Within optB88-vdW//r2SCAN+rVV10, tricarbonyl(cycloheptatriene)molybdenum adsorbed on clean Mo(110) surface (supercell area of 1.12 nm²) (remark: not checked against measurements; the adsorbed molecule has a nearly broken bond) is found to have an adsorption energy of the intact molecule, negative when bound of -4.95 eV.
N,N-dimethylaniline adsorbed on bare W(110) (1.13 nm² cell) was studied in RPBE//r2SCAN+rVV10 (remark: not checked against measurements), where its adsorption energy of the intact molecule, negative when bound equals -1.00 eV.